Simulation summary

| formula | space group | system | theory | lowest zone-center optical phonon frequency (negative if imaginary) [cm-1] |
|---|---|---|---|---|
| B20 ruthenium monosilicide | - | ε_[110] = +0.5%, uniaxial | r2SCAN | 165.6 |
| SrCaSb2O4Cl2 | Amm2 | - | HISS+SOC | 94.46 |